At the HSE06 level, O-vacancy defect near the interface between Al2O3 and Si(001) (6.7 Å into the amorphous Al2O3 film, measured from interface 1 (top (001) surface of Si in contact with Al2O3), site with 3-fold coordination to Al) (remark: one site in one model; a metastable level; includes a wider rearrangement of the stack; not converged with the cell's size; this method missed its lab check) shows an Et − Ev (+1/0), Si of 0.44 eV, an E_CBM(Si) − ε(+1/0) of 0.69 eV, a (+1/0) charge transition level above the a-Al2O3 VBM of 3.16 eV and a CTL (+1/0) depth below the a-Al2O3 CBM of 2.28 eV.
According to r2SCAN+rVV10, MeOH adsorbed on Ge(100)-(2×1), with one OH and one H on each dimer, and every OH on the same side of the row (coverage 0.78 per nm², intact) has a net atoms-in-molecules (Bader) charge on the adsorbate of 0.00 e and a change in vacuum level on adsorption of 0.15 eV.
At the r2SCAN level, B_Si in β-Si3N4 (charge -1, Cs symmetry, local vibrational mode: the highest of 3, mostly of atoms other than the defect's B, in a phonon gap) shows a fraction of the mode's kinetic energy on one N atom 1.62 Å from the defect B atom of 0.31, a fraction of the mode's kinetic energy on one N atom 1.60 Å from the defect B atom of 0.26, a squared amplitude of the normalised mass-weighted eigenvector on a nearby Si atom (highest value among 3 such atoms) of 0.09, a squared amplitude of the normalised mass-weighted eigenvector on a nearby Si atom (2nd largest value among 3 such atoms) of 0.06 and a fraction of the mode's kinetic energy on a nearby Si atom (3rd largest contribution among 3 such atoms) of 0.03.
According to r2SCAN+rVV10, the reaction Mg-O + H2O → Mg-OH + H-O of one molecule with one Mg-O bond in MgAl2O4 in non-crystalline form (at one 2.14 Å bond picked for a low product, with the attacked Mg bonded to 5 O, and the leaving O to 2 Al and 2 Mg at angles of 106°, 116° and 130° to the bond, with the molecule beside it, before it reacts) (remark: a learned potential made the glass; other bonds change too) has a r(Mg_attacked–O_leaving) of 3.47 Å, a d(Mg–O) between the attacked atom and the O from the molecule of 2.07 Å, a r(O_mol···H_transferred) of 1.06 Å and an interatomic distance between the departing O and the migrating H of 3.39 Å.
At the harmonic transition-state theory on r2SCAN+rVV10//rev-vdW-DF2 level, the cyclo[CH(SiCl3)CHCHCHCH](ad) → C5H5(ad) + SiCl3(ad) step on the Si termination of C49-TiSi2(021) (unit cell with a < c < b) (remark: the same calculation in rev-vdW-DF2 missed its lab check on barriers; a much lower path may exist; DFT didn't follow the whole path) shows a 200 °C forward rate constant, log10(k/s⁻¹) of -2.1, a 300 °C forward rate constant, log10(k/s⁻¹) of 0.7, a 400 °C forward rate constant, log10(k/s⁻¹) of 2.6, a log10 of the reverse rate coefficient in s⁻¹ per surface site at 300 °C, for unit coverages of the reacting species of -2.1 and a log10 of the reactive sticking probability at 300 °C of -7.0.
According to r2SCAN, an O atom (bonded to 3 In and 1 Zn at 1.93 to 2.21 Å) in a-In–Ga–Zn–O with cation ratio In:Ga:Zn = 5:1:3 (no defects, quench #1) (remark: such values missed their lab check; a learned potential made the glass) has a ¹⁷O NMR quadrupolar coupling parameter C_Q of 2.97 MHz and an electric-field-gradient (EFG) asymmetry η of 0.77.
According to PBEsol, antipolar orthorhombic (Pbca) HfO2 with Al on 3.12% of the cation sites, Sc on 3.12% of the cation sites and compensating vacancies on 1.56% of the O sites (stress-free, one quasi-random Hf30AlScO63 cell) (remark: not checked against measurements) has a calculated Eg (counting any defect levels) of 3.87 eV.
According to LAK, a V_N defect in the TiN(001)–m-ZrO2(010)–TiN(001) sandwich (interface 1, first electrode layer from the oxide, 5 titanium neighbours, N = 9.2×10¹³ cm⁻²) (remark: one site in one model; not checked against measurements) has a defect formation energy, EF set by the metal electrode, μ from the total energy of the N2 molecule of 2.89 eV.
At the LDA level, lanthanum-doped ZrO2, monoclinic P21/c polymorph, 6.25% cation-site substitution, 1.56% of O sites vacant as compensation (epitaxially strained to the (111) plane of the polar phase at +2% biaxial strain, in its own lowest-energy orientation, single Zr30La2O63 SQS) (remark: not checked against measurements) shows a tr(ε^S)/3 (static, relative) of 21.5, a static ε^S33 in the film frame, long axis at ~55° and twofold axis at ~55° to the film normal, normal within the obtuse monoclinic angle of 21.8, an ε∞ (mean) of 5.43, a lowest principal static dielectric constant at constant strain of 18.7, an intermediate principal clamped static permittivity ε^S of 22.2 and a highest principal component of the static clamped-strain permittivity of 23.6.
At the LAK + defect scattering theory level, H_i in Ir (Fm-3m) (remark: spin-orbit coupling would change it) shows a residual resistivity per atomic percent in the dilute limit of 0.230 μΩ cm per at.%.
According to r2SCAN + T-matrix and Boltzmann transport, Li_Mg in MgO (1E20 defects/cc, defect charge -1, free-carrier scattering off) (remark: this method missed its lab check on dopants that give free carriers; the defect's scattering is probably a little low) has a reduction in lattice thermal conductivity at room temperature of 8.5 % and a Δ(1/κ) at room temperature of 1.7 m K/kW.
At the PBEsol ΔSCF on r2SCAN+rVV10 geometries level, an Al atom (in C4H9AlO; bonded to O and C, and to 2 O of the surface) of the adsorbed product of the step O-AlMe(OiPr)* + H → O-Al(OiPr)(CH2)* + H2 (earlier: AlMe2(OiPr) monomer binds at O-H and loses Me as CH4) on SiO2(101) (α-cristobalite, single SiOH: 4.9 nm⁻²) (coverage = 0.61/nm2) (remark: not checked against measurements; the product may have lower forms) shows an Al 2p3/2 binding energy shift vs. gaseous dimethylaluminum isopropoxide (reference Al bonded to O and 2 C) of 0.06 eV.
According to ωB97X-D3(BJ), the pre-reaction complex of the gas-phase ligand exchange TaF5 + AlH(CH3)2 → TaHF4 + Al(CH3)2F (spin multiplicity 1) has a r_Ta–F (bond cleaved in the reaction) of 2.08 Å, a MBO of the Ta–F bond that breaks in the reaction of 0.48, a r_Al–H (bond cleaved in the reaction) of 1.58 Å, a MBO of the Al–H bond that breaks in the reaction of 0.96, a separation of the tantalum and hydrogen atoms between which the reaction forms a bond of 4.00 Å and a Mayer bond order for the tantalum–hydrogen bond established in the course of the reaction of 0.00.
According to r2SCAN+rVV10, the etch step (*Ge)(*GeH)(*Si)Si(OH) + HF(g) + H2O(g) → (*Ge)(*GeH)(*Si)SiF + H2O(g) + H2O(g) (HF replacing OH, with H2O as the proton's relay) on Si0.5Ge0.5(100) with Si–OH and Ge–H on every dimer, alternating between the two sides of the row (initial coordination shell of Si: O at 1.66 Å, Si at 2.36 Å, two Ge at 2.40 and 2.47 Å, rupture of the 1.66 Å bond, supercell area 1.22 nm²) (remark: not checked against measurements; one random arrangement of the alloy) has a coadsorption energy E_coads of both reactant molecules (negative = bound) of -1.34 eV, a reaction energy from separated reactants to separated products of -0.40 eV, a reaction energy from separated reactants to adsorbed products of -1.25 eV and a total desorption energy of the two gaseous products of 0.85 eV.
At the CCSD(T)//ωB97X-D3(BJ) level, the gas-phase dissociative electron attachment e⁻ + Hf(OMe)3 → Hf(OMe)2⁻ + OCH3 (remark: not checked against measurements) shows a 0 K thermochemical limit for the reaction of 4.68 eV.
According to LAK on r2SCAN geometries, an In atom (bonded to 5 O; 3.10 Å from the defect) at interstitial H (charge +1; as a hydroxyl; nearest metals Zn at 2.5 Å, In at 2.6 Å, In at 2.9 Å, In at 3.1 Å and Ga at 3.2 Å) in amorphous In-Ga-Zn oxide (In:Ga:Zn = 4:2:3) (remark: such values missed their lab check, which had only other elements; a learned potential made the glass) has a ¹¹⁵In NMR quadrupolar coupling parameter C_Q of -325 MHz.
According to LDA, the polar o-phase of ZrO2 (space group Pca2_1) doped with Nb at 12.5% of cation sites and charge-balanced by vacancies on 3.12% of cation sites (zero stress, one Zr27Nb4O64 SQS supercell, coherent switching path through the t-phase) (remark: not checked against measurements; the tetragonal structure is distorted) has a ferroelectric switching barrier of 39.6 meV per formula unit, a reaction energy of polarization switching, E_final − E_initial, without dopant rearrangement of 5.1 meV per formula unit and a spontaneous polarization Ps (half the switched charge along c) of 58.6 μC/cm2.
At the B2GP-PLYP-D3(BJ)//ωB97X-D3(BJ) level, the dissociation of MoH(CO)2 into Mo(CO)2 and H in the gas phase (remark: not checked against measurements; a ground state's spin is unsure) shows a bond strength (BDE, 0 K) of 2.72 eV.
According to PBEsol at r2SCAN's lattice, O_C–Si_C in 4H-SiC (4H polytype, 0 charge state, C1 symmetry) has an average O–Si bond length over 2 bonds to the defect O of 1.682 Å.
At the PBEsol ΔSCF on r2SCAN+rVV10 geometries level, an F atom (bonded to B; accepting 2 H bonds from O; one of 3 alike) of intact adsorbed BF3 on hydroxylated α-Al2O3(0001), with 15.3 bridging OH per nm² (coverage 0.73 per nm²) (remark: its lab check passed, but had no case like this) shows a F 1s core-electron binding energy (CEBE) from the adsorbate-free substrate's vacuum level on a scale anchored to one measured line of 690.58 eV.
According to r2SCAN, an In atom (neighbours O at 2.13, 2.14, 2.18, 2.23, 2.24 and 2.26 Å; nearest metal Ga at 3.04 Å; 4.94 Å from the defect) at an O vacancy (charge +1; the missing O was bonded to 2 In and 1 Ga; nearest metals Ga at 1.8 Å, In at 2.4 Å, In at 3.0 Å, Zn at 3.1 Å and In at 3.4 Å) in reduced-density amorphous InGaZnO4 (ρ = 5.53 g cm⁻³) (remark: a learned potential made the glass; it may ionize in a larger cell; this form is never the stable one in HSE06) has a spin-up minus spin-down s-electron count in the atomic PAW sphere of 0.005 electrons, a np↑ − np↓ within the atomic PAW sphere of 0.002 electrons and a l = 2 spin population in the atom's PAW augmentation sphere of 0.001 electrons.
According to rev-vdW-DF2, HI on I-precovered Rh(111) (6.0 I/nm²) (surface cell area 1.01 nm²) has a net QTAIM charge on the adsorbate of 0.10 e, an adsorption-induced work function change of -0.18 eV and a highest harmonic vibrational frequency of the adsorbate of 1458 cm-1.
At the PBE0-D3(BJ)//ωB97X-D3(BJ) level, the polar dissociation of an isolated POF2 molecule to PF2⁺ and O⁻ by electron impact (remark: not checked against measurements) shows a 0 K thermochemical limit for the reaction of 12.71 eV.
At the a collision-limit estimate on ωB97M(2)//PBE0-D3(BJ) level, the gas-phase reaction LaCp3(CO) → LaCp3 + CO (remark: not checked against measurements) shows a log10 of an upper bound on the high-pressure rate constant in s⁻¹ at 200 °C of 12.6.